Simulation summary

formula  space group  system  theory  remark  result
PtNiSi  P4/nmm  (0 0 1) face, sites: 1  RPA, on RPBE's structures  -  adsorption energy of H in the RPA -0.23 eV
AuTa3C2Sb  P21/m  (0 0 1) face, sites: 1  RPA, on RPBE's structures  -  adsorption energy of H in the RPA 0.48 eV
fluorite-type PtGa2  Fm-3m  (111) surface, sites: 2  RPA, on RPBE's structures  -  adsorption energy of H in the RPA 0.01 eV; adsorption energy of CO in the RPA -0.29 eV; adsorption energy of H less that of CO in the RPA 0.30 eV
Ti2CN  P4/nmm  (0 0 1) face, sites: 1  RPA, on RPBE's structures  -  adsorption energy of H in the RPA 0.73 eV
Au2GeP3  P2/c  (1 0 0) face, sites: 1  RPA, on RPBE's structures  -  adsorption energy of H in the RPA -0.40 eV; adsorption energy of Cl in the RPA -0.42 eV; adsorption energy of H less that of Cl in the RPA 0.02 eV
Zr3S4  Cmmm  (001) surface, sites: 1  RPA, on RPBE's structures  -  adsorption energy of H in the RPA -0.92 eV
GaNiPt2  P4/mmm  (1 1 1) face, sites: 1  RPA, on RPBE's structures  -  adsorption energy of H in the RPA -0.47 eV
NbO-type tungsten mononitride  -  (1 0 0) face, sites: 1  RPA, on RPBE's structures  -  adsorption energy of H in the RPA -0.30 eV
IrCu  R-3m  (0001) surface, sites: 1  RPA, on RPBE's structures  -  adsorption energy of H in the RPA -0.42 eV; adsorption energy of CO in the RPA -0.68 eV; adsorption energy of H less that of CO in the RPA 0.26 eV
Zn4Pt3Ni  Cmmm  (0 1 1) face  RPA, on RPBE's structures  -  adsorption energy of H in the RPA -0.25 eV
Cu4Ni2Co  R-3m  (0001) face, sites: 1  RPA, on RPBE's structures  -  adsorption energy of H in the RPA -0.19 eV; adsorption energy of S in the RPA -1.32 eV; adsorption energy of H less that of S in the RPA 1.13 eV
Cu3Pd  P4/nmm  (0 0 1) face, sites: 1  RPA, on RPBE's structures  -  adsorption energy of H in the RPA -0.41 eV
PbPd3  Pm-3m  (1 1 1) face, sites: 1  RPA, on RPBE's structures  -  adsorption energy of H in the RPA -0.62 eV
Cd2Pd5Th  I4/mmm  (0 0 1) face, sites: 1  RPA, on RPBE's structures  -  adsorption energy of H in the RPA -0.09 eV
RuPdCu  R-3m  (0001) surface, sites: 2  RPA, on RPBE's structures  -  adsorption energy of H in the RPA -0.28 eV; adsorption energy of CO in the RPA -0.91 eV; adsorption energy of H less that of CO in the RPA 0.64 eV
Pd2HfMg2  I4/mmm  (0 0 1) face, sites: 2  RPA, on RPBE's structures  -  adsorption energy of H in the RPA -0.21 eV; adsorption energy of CO in the RPA -0.57 eV; adsorption energy of H less that of CO in the RPA 0.36 eV
HfScN2  R-3m  (10-14) face, sites: 1  RPA, on RPBE's structures  -  adsorption energy of H in the RPA -0.18 eV
GaNiSi  F-43m  (1 1 1) face, sites: 2  RPA, on RPBE's structures  -  adsorption energy of H in the RPA -0.50 eV; adsorption energy of H less that of CO in the RPA 0.25 eV
PtYAs  P-6m2  (11-22) face, sites: 1  RPA, on RPBE's structures  -  adsorption energy of H in the RPA -0.51 eV
AlRuCoSi  F-43m  (1 1 0) face, sites: 1  RPA, on RPBE's structures  -  adsorption energy of H in the RPA -0.47 eV
BaRuRhGe2  I-4m2  (001) surface, sites: 1  RPA, on RPBE's structures  -  adsorption energy of H in the RPA 0.00 eV; adsorption energy of CO in the RPA -0.48 eV; adsorption energy of H less that of CO in the RPA 0.48 eV
PdRu  P4/nmm  (0 0 1) face  RPA, on RPBE's structures  -  adsorption energy of H in the RPA -0.32 eV; adsorption energy of CO in the RPA -0.89 eV; adsorption energy of H less that of CO in the RPA 0.56 eV
AlPt4Mn3  I4/mmm  (0 0 1) face, sites: 1  RPA, on RPBE's structures  -  adsorption energy of H in the RPA -0.43 eV
Cu2ZrAs2  P-3m1  (0001) face, sites: 1  RPA, on RPBE's structures  -  adsorption energy of H in the RPA 0.55 eV; adsorption energy of CO in the RPA -0.27 eV; adsorption energy of H less that of CO in the RPA 0.82 eV
LiPtZn2  F-43m  (111) surface  RPA, on RPBE's structures  relaxed again to a volume 9% larger than its try's  adsorption energy of H in the RPA -0.19 eV
Zr4CN3  Pm-3m  (1 0 0) face, sites: 1  RPA, on RPBE's structures  -  adsorption energy of H in the RPA -0.11 eV
IrNi5Te4  Pm  (0 0 1) face, sites: 1  RPA, on RPBE's structures  -  adsorption energy of H in the RPA -0.39 eV
Ta2Hf2C3N  P4/mmm  (0 0 1) face, sites: 1  RPA, on RPBE's structures  -  adsorption energy of H in the RPA -0.16 eV; adsorption energy of N in the RPA 0.09 eV; adsorption energy of H less that of N in the RPA -0.25 eV
Fe3Se4  Fd-3m  (111) surface, sites: 2  RPA, on RPBE's structures  -  adsorption energy of H in the RPA 0.11 eV
NiGe (nickel germanide)  Cmcm  (0 1 0) face, sites: 2  RPA, on RPBE's structures  -  adsorption energy of H in the RPA 0.45 eV; adsorption energy of CO in the RPA -0.23 eV; adsorption energy of H less that of CO in the RPA 0.68 eV
Al7Ti3  C2/m  (0 0 1) face, sites: 1  RPA, on RPBE's structures  -  adsorption energy of H in the RPA -0.22 eV; adsorption energy of N in the RPA -1.01 eV; adsorption energy of H less that of N in the RPA 0.79 eV
Cu5Pt2  C2/m  (3 1 -1) face  RPA, on RPBE's structures  -  adsorption energy of H in the RPA -0.50 eV; adsorption energy of CO in the RPA -1.44 eV; adsorption energy of H less that of CO in the RPA 0.94 eV